Calculated properties

When Cu substituting for Pd (CuPd) (site 3 of 4) in Zn2Pd9Hf (space group P4/mmm, #123) (substitution level 1/18) is calculated with r²SCAN+rVV10, the DOS within ~0.4 eV of EF is 0.677 states/eV per atom.
When Ga2V5C3 (space group R-3m, #166) is calculated with r²SCAN+SOC, the DOS within ~0.4 eV of EF is 0.533 states/eV per atom.
When Cr substituting for Al (CrAl) in A15 AlMo3 (space group Pm-3n, #223) (substitution level 1/8) is calculated with HSE06, the DOS within ~0.4 eV of EF is 0.396 states/eV per atom, the spin polarization around the Fermi energy is 8.67 %, the total magnetic moment per cell is 3.558 Bohr magnetons and the maximum spin magnetic moment on a single atom is 3.304 Bohr magnetons.
When YCu2Al2 (space group Fmmm) is calculated with r2SCAN, the DOS within ~0.4 eV of EF is 0.459 states/eV per atom.
We ran PBEsol on a neutral In-site vacancy (VIn) (site 2 of 3) in In8AgCa2 (space group P4/mmm, #123) (33-site supercell) and found that its DOS within ~0.4 eV of EF is 0.432 states/eV per atom.
We ran TM on CuCo7 (space group R-3m, #166) and found that its DOS within ~0.4 eV of EF is 0.937 states/eV per atom, its spin polarization around the Fermi energy is -68.04 % and its maximum spin magnetic moment on a single atom is 1.765 Bohr magnetons.
When a neutral interstitial N atom (N_{i}) in Al6CuRu5 (space group Immm, #71) (24-site supercell) is calculated with v2-sregTM, the DOS within ~0.4 eV of EF is 0.361 states/eV per atom.
When Zn substituting for Ni in Rh3Ni (space group Pm-3m) (1 in 8) is calculated with GAM, the DOS within ~0.4 eV of EF is 1.317 states/eV per atom, the spin polarization around the Fermi energy is -26.69 % and the maximum spin magnetic moment on a single atom is 0.945 Bohr magnetons.
We ran HSE06 on WTa2HfC4 (space group P2/m, #10) and found that its DOS within ~0.4 eV of EF is 0.256 states/eV per atom.
We ran LDA on a neutral Sc-on-Rh antisite in ScNbRuRh (space group F-43m) (32-atom cell) and found that its DOS within ~0.4 eV of EF is 0.871 states/eV per atom.
When Cl substituting for Te (ClTe) in CoTe (space group P4/nmm, #129) (substitution level 1/16) is calculated with r²SCAN+rVV10, the DOS within ~0.4 eV of EF is 0.857 states/eV per atom.
When a neutral Se-site vacancy (VSe) (site 7 of 8) in Ta2SnPtSe8 (space group P3m1, #156) (36-site supercell) is calculated with HSE06+D3(BJ), the DOS within ~0.4 eV of EF is 0.218 states/eV per atom.